DFT results

spinel magnesium indium oxide [Fd-3m] by r²SCAN → highest vibration at Γ, without the longitudinal shift 596 cm⁻¹, frequency of the strongest infrared line 366 cm⁻¹, share of the strongest infrared line in the strength of all 79 %, strength of the strongest infrared line 3248 km/mol per formula unit, strength per volume of all the infrared lines 45.89 km/mol per Å³